Simulation summary

ZrMoSeTe<sub>3</sub> (P3m1) was studied in rVV10, where its density of states within about 0.2 eV of the Fermi level equals 0.327 states/eV per atom, its shear modulus (Hill average) equals 16.28 GPa, its Young's modulus (Hill average) equals 42.56 GPa, its elastic constant C11 equals 91.43 GPa, its elastic constant C12 equals 38.05 GPa and its elastic constant C13 equals 15.10 GPa.